Simulation summary

Compound	Symmetry	System	Functional	Remark	Result
amorphous InGaZnO4 of low density (5.53 g/cm³)	-	random atom, defect-free	LAK ΔSCF on r2SCAN geometries	not checked against measurements; a learned potential made the glass	core-level O 1s binding-energy shift (relative to its element's mean in the defect-free film, mean over the 4 sites where it's bonded to 1 Ga and 3 Zn) 0.16 eV; core-level O 1s binding-energy shift (relative to its element's mean in the defect-free film, mean over the 4 sites where it's bonded to 2 In and 1 Ga) -0.07 eV; core-level O 1s binding-energy shift (relative to its element's mean in the defect-free film, mean over the 5 sites where it's bonded to 2 In, 1 Ga and 1 Zn) 0.18 eV; core-level O 1s binding-energy shift (relative to its element's mean in the defect-free film, mean over the 5 sites where it's bonded to 2 In and 2 Zn) -0.25 eV; core-level O 1s binding-energy shift (relative to its element's mean in the defect-free film, mean over the 4 sites where it's bonded to 4 In) -0.11 eV; core-level O 1s binding-energy shift (relative to its element's mean in the defect-free film, mean over the 6 sites where it's bonded to 1 In and 2 Ga) 0.14 eV
α-quartz SiO2	P3_221, no. 154	substitutional Br impurity at the O site (Br_O), spin-polarized, total moment 1 μB at charge state 0 and 0 μB at charge state -1	r²SCAN	such values missed their lab check	emission width at 0 K (hole capture at charge -1) 0.65 eV